First-principles data

Al2Si4Se11 [P-1, No. 2] | r²SCAN+D3(BJ) | atomic volume: 27.5 Å³ per atom
InS (indium monosulfide) [Fm-3m, No. 225], at 1.5 gigapascals | SG4 | B0: 76 GPa
HfMg2O4 [C2/m, No. 12] | TPSS | formation energy from the elements: -3.08 eV per atom
CS2 (carbon disulfide) [Pbcn, No. 60] | HSE06+BSE | binding energy Eb of the lowest-energy direct exciton: 2.845 eV | photon energy of the first optically allowed exciton resonance: 3.263 eV
Ru2Al3 [I4/mmm], -1% biaxial strain in the (001) plane | DFT (r2SCAN) | unit-cell edge length a: 3.047 angstrom | lattice constant c: 14.38 angstrom | calculated density: 7.043 g cm⁻³ | average nearest-neighbour interatomic distance: 2.526 angstrom | min. Ru–1NN distance: 2.498 angstrom | longest Ru bond length in the first coordination shell: 3.047 angstrom
La4SeS3O4 [Cm, No. 8], at 6 gigapascals | PET-MAD-S 1.6 (machine-learned potential) | atomic volume: 18.6 Å³ per atom
Au2BaSiS3Se [C2, No. 5], C2 site ordering, fraction of unlike pairs = 50% | PET-OMat-S (machine-learned potential) | formation energy from the elements: -0.84 eV per atom
SnHf2 [I4/mmm, No. 139] | DFT (PBEsol) | formation energy from the elements: -0.37 eV per atom
NbTaLa2O8 [C2, No. 5], (100) in-plane biaxial strain of -2.25%, no out-of-plane cell relaxation | DFT (PBEsol) | E_strain: 14.11 meV atom⁻¹ | ⟨σ∥⟩ (tension positive): -7.792 GPa
NiCaO [P4_2/mmc, No. 131] | DFT (PBEsol) (remark: without LO-TO splitting) | top zone-centre optical mode: 744 cm⁻¹
Ag2CaLi2As2 [R-3m, No. 166], uniaxial [0001] strain of +1.5%, laterally clamped | LAK | electronic density of states near the Fermi level (within about 0.2 eV): 0.053 states/eV per atom
Sc2GeSe4 [P1], P1 order with 50% unlike pairs | PET-OMat-S (machine-learned potential) | energy relative to the ordered C2/m structure: 3.701 meV atom⁻¹
C12H8O2S [C2/c], at 1.5 GPa | HSE06+D3 | calculated direct gap Eg,dir: 3.672 eV
Al3Co6MoNb2 [P4/mmm, No. 123] | DFT (PBEsol) | electronic density of states near the Fermi level (within about 0.4 eV): 0.714 states/eV per atom
Lu2PBi [P4/nmm, No. 129] | MACE-MPA-0 (machine-learned potential) | formation energy from the elements: -0.84 eV per atom
ScAl3B2N6 [P3m1], at 10 GPa | rev-vdW-DF2 | directionally averaged hole effective mass (harmonic mean): 0.916 m_e
Ba2BiVN4 [P4mm], at 16 GPa | DFT (r2SCAN) | electronic density of states near the Fermi level (within about 0.2 eV): 0.191 states/eV per atom
Rh4V4As3P [Pm, No. 6], in the Nb4Rh4As3P lattice | r²SCAN+rVV10 | net magnetic moment μ: 0.57 Bohr magnetons per atom
Mn2Mg2S3Se [Cm, No. 8], uniaxial strain ε = +1% along [001] | MS2 | max. atomic spin moment ms: 4.346 Bohr magnetons
Al4CuCo2Mo [R-3m, No. 166] | DFT (PBEsol) | formation energy from the elements: -0.28 eV per atom
Bi2Sr2O7 [C2/m, No. 12] | WC | calculated direct gap Eg,dir: 1.163 eV
SrMg2As2O8 [P-3] | MACE-MPA-0 (machine-learned potential) | B0: 65 GPa
V2Se3Te [R3m], on the lattice of Mo2Se3Te | DFT (LDA) | electronic density of states near the Fermi level (within about 0.2 eV): 0.463 states/eV per atom | degree of spin polarisation around EF: -44.08 % | max. atomic spin moment ms: 0.957 Bohr magnetons
GaNiSc2 [P4/mmm, No. 123] | RPA@r²SCAN | formation energy from the elements: -0.57 eV per atom